PBEsol predicts that Fe4MnPdPt2Ni8 (space group Fmm2) has a mean distance from Mn to its 12 nearest neighbours of 2.570 Å.